DFT results

## Sc4AsSe2S (P2/m)
DFT (r2SCAN) results
Sc 3d projected DOS at the Fermi level (states/eV per Sc atom): 0.85
As 4s projected DOS at the Fermi level (states/eV per As atom): 0.004
As 4p projected DOS at the Fermi level (states/eV per As atom): 0.060
Se 4p projected DOS at the Fermi level (states/eV per Se atom): 0.072
S 3p projected DOS at the Fermi level (states/eV per S atom): 0.035

## Hg2NbBr5 (I4mm)
r2SCAN+rVV10 results
Hg 5d projected DOS at the Fermi level (states/eV per Hg atom): 0.004
Nb 4d projected DOS at the Fermi level (states/eV per Nb atom): 0.87
Br 4p projected DOS at the Fermi level (states/eV per Br atom): 0.091

## L12 LuPt3 (Pm-3m)
DFT (r2SCAN) results
Lu 5d projected DOS at the Fermi level (states/eV per Lu atom): 0.23
Lu 4f projected DOS at the Fermi level (states/eV per Lu atom): 0.003
Pt 5d projected DOS at the Fermi level (states/eV per Pt atom): 0.79

## VPdAu2 (P21/m)
DFT (r2SCAN) results
V 3d projected DOS at the Fermi level (states/eV per V atom): 1.13
Pd 4d projected DOS at the Fermi level (states/eV per Pd atom): 0.26
Au 5d projected DOS at the Fermi level (states/eV per Au atom): 0.091

## HfTi4Se8 (R-3m)
DFT (r2SCAN) results
Hf 5d projected DOS at the Fermi level (states/eV per Hf atom): 0.23
Ti 3d projected DOS at the Fermi level (states/eV per Ti atom): 1.11
Se 4p projected DOS at the Fermi level (states/eV per Se atom): 0.089

## ZrCrP (Pnma)
DFT (r2SCAN) results
Zr 4d projected DOS at the Fermi level (states/eV per Zr atom): 0.31
Cr 3d projected DOS at the Fermi level (states/eV per Cr atom): 0.36
P 3p projected DOS at the Fermi level (states/eV per P atom): 0.044

## ordered Hf0.5Ti1.5Cu (P4mm)
DFT (r2SCAN) results
Hf 5d projected DOS at the Fermi level (states/eV per Hf atom): 0.34
Ti 3d projected DOS at the Fermi level (states/eV per Ti atom): 0.44
Cu 3d projected DOS at the Fermi level (states/eV per Cu atom): 0.058

## cubic perovskite ScRh3B
DFT (r2SCAN) results
Sc 3d projected DOS at the Fermi level (states/eV per Sc atom): 0.049
Rh 4d projected DOS at the Fermi level (states/eV per Rh atom): 1.07
B 2p projected DOS at the Fermi level (states/eV per B atom): 0.017